When RuFe (Cmmm) (at 16 GPa) is calculated with DFT (LDA), the mean density of states in a window of roughly ±0.2 eV centred on E_F is 1.343 states/eV per atom, the Fermi velocity averaged over the Fermi surface is 3.772 10⁵ m/s, the spin polarization near the Fermi level is -10.22 % and the highest spin magnetic moment among all atomic sites is 2.343 Bohr magnetons.